Calculated properties

With TASK, we obtain for a vacant O site near the interface of orthorhombic-phase HfO2(100) on amorphous SiO2 (depth into orthorhombic HfO2 from interface 1: 0.3 Å) (remark: one site in one model; includes a wider rearrangement of the stack; the same calculation in HSE06 missed its lab check) a transition level above valence band of orthorhombic HfO2 (+2/0) of 3.66 eV.